When RhCuIn2 [P4/mmm] is calculated with PET-OMat-S (machine-learned potential) (remark: without LO-TO splitting), the highest optical phonon frequency at Γ is 160 cm⁻¹.